## Fe3Pt (No. 194), (0001) surface, 10.6 Å thick layer
DFT (PBEsol) results
surface energy: 2.19 J/m2